Computed values

Cd2GeSiAsP3 (space group No. 1) by HSE (remark: doubtful: it includes the strain energy of another functional's geometry) → energy of mixing from Cd2GeSiP4 and Cd2GeSiAs4 in the I-4 structure 3.275 meV/atom